Calculated properties

CdFe3O4 [R-3m] by PBEsol => volume 10.4 Å³ per atom